Calculated properties

Pd2AgAs (P4/mmm) by r2SCAN → bare conduction-electron plasma energy Ep 5.68 eV, minimum unscreened plasma energy over polarizations 5.15 eV, lowest plasmon energy ħω_pl 15.93 eV, negative of the ratio of the real to the imaginary part of the permittivity at 633 nm 0.53, solar-weighted absorptance of an optically thick sample 35 %, T_lum (film thickness 10 nm) 27 %
Ag2CdSnSe4 (Pm) by r²SCAN+rVV10 → Ag 4d orbital occupancy per atom 9.8, silver 4d band centre (filled states only, Fermi level at zero) -3.50 eV, Cd 4d orbital occupancy per atom 10, cadmium 4d band centre (filled states only, Fermi level at zero) -8.28 eV, Sn 5s orbital occupancy per atom 1.3, tin 5s band centre (filled states only, Fermi level at zero) -8.62 eV
ScIn2 (Pnma) by r2SCAN → E_f -0.41 eV/atom
X2-lutetium oxyorthosilicate by r2SCAN → stiffness coefficient c11 245 GPa, stiffness coefficient c12 74.9 GPa, stiffness coefficient c13 89.0 GPa, stiffness coefficient c22 215 GPa, stiffness coefficient c23 28.5 GPa, stiffness coefficient c33 179 GPa
CaCl2 (Pbcn) by r²SCAN+rVV10 shifted to the HSE06 gap → refractive index in the long-wavelength limit 1.67, high-frequency dielectric constant 2.79, index of refraction at 589 nm 1.69, long-wavelength birefringence 0.013, birefringence Δn at 589 nm 0.014, Abbe number 48 [experimental value: CaCl2 (hydrophilite, Pnnm): refractive index = 1.605 (at 589 nm)]
Eu2PBr (R-3m) by r²SCAN+rVV10 → interband part of Im ε(ω) at a photon energy of 3 eV 4.7, interband part of Im ε(ω) at a photon energy of 5 eV 4.7
AgGeS2 (Pmn2_1) by r2SCAN → Ag 4d orbital occupancy per atom 9.8, silver 4d band centre (filled states only, Fermi level at zero) -3.32 eV, Ge 4s orbital occupancy per atom 1.5, germanium 4s band centre (filled states only, Fermi level at zero) -8.56 eV, Ge 4p orbital occupancy per atom 2.1, S 3p orbital occupancy per atom 4.6
Pd6Pt5Sn (Cmmm) by r2SCAN → CIE L* 86, CIELAB a* 1, CIELAB yellow-blue coordinate b* 4, CIELAB chroma C* 4
Ba2Sr7 (P-3m1) by r2SCAN → ħω_p 1.64 eV, vF,rms 3.13 ×10⁵ m/s, product of electrical resistivity ρ and carrier mean free path λ 62.8 ×10⁻¹⁶ Ω m², min. plasma freq. 1.62 eV, largest principal plasma frequency 1.68 eV, product of bulk resistivity and mean free path (ρ0λ) along the optimal axis 62.3 ×10⁻¹⁶ Ω m²
AgCrO2 (P2/c) by r²SCAN+U shifted to the HSE06 gap → refractive index along a* (λ = 589 nm) 2.50, refractive index along the c axis at 589 nm 2.60, nb(589 nm) 2.60
Sr2PdIn6 (P-3m1) by r2SCAN → density of states at the Fermi energy 0.47 per eV per atom
Ag4Au5Zn (P4/mmm) by r2SCAN → bare conduction-electron plasma energy Ep 8.18 eV, minimum unscreened plasma energy over polarizations 7.59 eV, negative of the ratio of the real to the imaginary part of the permittivity at 633 nm 5.3, solar-weighted absorptance of an optically thick sample 16 %, T_lum (film thickness 10 nm) 52 %, hyperbolic bandwidth 0.00 eV
YMgPdIn (F-43m) by r2SCAN → interband part of Im ε(ω) at a photon energy of 3 eV 13, interband part of Im ε(ω) at a photon energy of 5 eV 10
Zn2Sn2SbAs3 (C2) by r²SCAN+rVV10 → normalized first moment of the occupied Sb 5s projected density of states about the VBM -9.38 eV, Sb 5p orbital occupancy per atom 3.8, normalized first moment of the occupied Sb 5p projected density of states about the VBM -2.64 eV, As 4s orbital occupancy per atom 1.7, normalized first moment of the occupied As 4s projected density of states about the VBM -11.13 eV, As 4p orbital occupancy per atom 4.0
Ca3CeNp2N6 (C2/m) by HSE06 → theoretical direct gap Eg^dir 1.35 eV
Pr12Pt7In (I4/mcm) by r2SCAN → average Bader volume of Pr 23.0 Å³, average Bader volume of Pt 32.4 Å³, average Bader volume of In 41.7 Å³